Q: What does rev-vdW-DF2 on r2SCAN+rVV10 geometries give for the reaction Si-O + H2 → Si-H + H-O of one molecule with one Si-O bond in amorphous SiO2 (at one 1.62 Å bond picked for a low transition state, with the attacked Si bonded to 4 O, and the leaving O to 2 Si at an angle of 132° to the bond) (remark: barely checked against measurements; a learned potential made the glass; probably about 0.2 eV too low, to judge by coupled cluster on molecules)?
A: The reaction barrier measured from the free molecule and the empty glass is 2.04 eV and the activation barrier ΔE‡ referenced to the molecule's most stable precursor state at the bond is 2.13 eV.